DFT results

transition-state theory on r2SCAN+rVV10 run on Zn₂SiO₄ glass, reaction Si-O + NH3 → Si-NH2 + H-O of one molecule with one Si-O bond, at one 1.64 Å bond picked as typical, with the attacked Si bonded to 4 O, and the leaving O to 1 Si and 2 Zn at angles of 121° and 125° to the bond (remark: not checked against measurements; a learned potential made the glass; other bonds change too; the highest of 2 saddles; includes the molecule's move from another atom, where it may react more easily; rough, as the saddle's unstable mode wasn't resolved; a higher saddle may lie on the way; no tunnelling or back reaction) finished: log10 of the prefactor in s⁻¹ (including the zero-point term, 25 °C) = 14.6, log10 of the prefactor in s⁻¹ (including the zero-point term, 400 °C) = 13.8, log10 of the prefactor in s⁻¹ (including the zero-point term, 900 °C) = 13.6
LAK on r2SCAN geometries run on Si-doped AlP (F-43m, 6.25% of Al sites substituted, 1.5×10²¹ cm⁻³), periodic array of neutral dopants, at the undoped r2SCAN lattice, no spin-orbit coupling (remark: not checked against measurements) finished: number of free electrons per dopant = 1
DD-RSH-CAM run on MgZnO2 (space group Pmc21), Nb on Mg's site, an ordered alloy (remark: a further charge may be stable) finished: highest stable charge = 3 e, lowest stable charge = 0.00 e
DFT-HSE06 run on c-silicon, S_Si-Au_Si, charge 0, spin 1/2, about Cs symmetry, nucleus: S with 3 Si at 2.31 Å and 1 Au at 2.77 Å, part of the defect, 2.77 Å from the atom with the most spin (remark: the isotropic part lacks core polarization) finished: principal ³³S hyperfine value (smallest in size) = -0.11 MHz, principal ³³S hyperfine value (middle in size) = -1.39 MHz, principal ³³S hyperfine value (largest in size) = -1.80 MHz
r2SCAN on r2SCAN+rVV10 geometries run on WO₃ glass, reaction W-O + H2O → W-OH + H-O of one molecule with one W-O bond, mean over 3 typical bonds (remark: the same calculation in r2SCAN+rVV10 missed its lab check on reaction energies; a learned potential made the glass; its cells are open ones, with large voids; the search is unsure in glasses with a metal; at some sites the attacked bond doesn't fully break) finished: reaction energy (from the free gas and the empty glass, negative if favourable) = 0.13 eV
r2SCAN ΔSCF on r2SCAN+rVV10 geometries run on α-quartz SiO2(0001) with 9.7 F per nm², C atom (bonded to 3 H and O) of intact adsorbed MeOH, coverage 0.70 per nm² (remark: its lab check passed, but had no case like this) finished: core-level C 1s binding energy (from the vacuum level of the adsorbate-free surface, calibrated to one measured line) = 293.12 eV
DFT-r2SCAN run on a Si vacancy near the interface of Si3N4 on Si(001), 1.2 Å into the Si from interface 1, at a site bonded to 2 N + 2 Si (remark: one site in one model; one charge is only metastable; the defect moves or rebonds away from this site; includes a wider rearrangement of the stack; its rebonding leaves an atom further out short of a bond; the same calculation in HSE06 missed its lab check) finished: transition level above valence band of Si (-1/-2) = 1.28 eV
PBEsol on HSE06 geometries run on monoclinic ZrO2 (space group P21/c), Cl on O's site next to Nb on Zr's site, charge -1, spin 1/2, on the O site with 3 Zr at a mean 2.09 Å, about C1 symmetry, nucleus: Cl with 1 Nb at 2.39 Å, 2 Zr at 2.45 to 2.61 Å and 3 O at 2.64 to 2.72 Å, part of the defect, 2.39 Å from the atom with the most spin (remark: the isotropic part lacks core polarization; in a test radical the isotropic part was over 25% off the all-electron value) finished: isotropic ³⁵Cl hyperfine coupling a = 0.87 MHz, axial ³⁵Cl hyperfine coupling b (A∥ = a + 2b) = -0.94 MHz
rev-vdW-DF2 run on Zr(C2H4)CpCl2 adsorbed on Al-terminated D023-ZrAl3(110) finished: shortest bond from adsorbate Zr to surface Al = 2.95 Å, shortest bond from adsorbate Zr to surface Zr = 3.30 Å, shortest bond from adsorbate C to surface Al = 2.03 Å, shortest bond from adsorbate Cl to surface Al = 2.34 Å, longest Zr-C bond length within the adsorbate = 2.71 Å, longest C-C bond length within the adsorbate = 1.54 Å
optB88-vdW//rev-vdW-DF2 run on the reaction Hf(CH3O)(MeCp)2(CH3)(NH2)* → Hf(CH3O)(MeCp)2(CH3)(NH)* + H* on Hf/N-terminated HfN(100) (remark: this method puts whole depositions too far uphill) finished: reaction energy (each species adsorbed separately) = -0.26 eV
HSE06 ΔSCF on r2SCAN geometries run on hexagonal lanthana, Ti_La, charge -1, atom: O with 3 La at 2.26 to 2.36 Å, 3.3 Å from the defect (remark: such values missed their lab check; the ground state's spin is unsure) finished: core-level O 1s binding-energy shift (relative to the same site in the perfect crystal) = -0.65 eV, core-level O 1s binding-energy shift (relative to the mean over O's sites in the perfect crystal) = -0.52 eV
r2SCAN-D4//ωB97X-D3(BJ) run on gas-phase ion-pair formation e⁻ + Sn(OEt)4 → Sn(OEt)3⁻ + OEt⁺ (rearranged) + e⁻ (remark: not checked against measurements) finished: thermochemical threshold energy at 0 K = 6.33 eV